DFT results

| compound | symmetry | system | method | remark | E − E(P63mc) [meV atom⁻¹] |
|---|---|---|---|---|---|
| hexagonal ZnS | - | initially wurtzite | SevenNet-0 (machine-learned potential) | - | 2.91 |
| wurtzite MgS | P63mc | started as wurtzite | PET-OMAD-S (machine-learned potential) | - | -5.31 |
| MoN | P63/mmc | - | PW91 | doubtful: it includes the strain energy of another functional's geometry | 12.95 |
| SnS2 | No. 227 | - | PBE+D3(BJ)+SOC | doubtful: it includes the strain energy of another functional's geometry | 4.33 |
| 2H-SiC | No. 186 | initially wurtzite | WC | - | 4.24 |
| HfC | P-6m2 | - | GGA-PBEsol | doubtful: it includes the strain energy of another functional's geometry | 157.9 |
| rocksalt GaTe | - | - | DFT-LDA | doubtful: it includes the strain energy of another functional's geometry | 37.00 |
| tetragonal AgI | P4/nmm | - | PET-MAD-S 1.6+D3(BJ) (machine-learned potential) | - | -2.40 |
| wurtzite GaN | No. 186 | initially wurtzite | DFT-LDA | doubtful: it includes the strain energy of another functional's geometry | -281.6 |